DFT results

Within DFT (LDA), TiZrN2O (Fmm2, No. 42) is found to have a ΔE_mix vs. I4/mmm Zr2N2O and I4/mmm Ti2N2O of 28.38 meV atom⁻¹.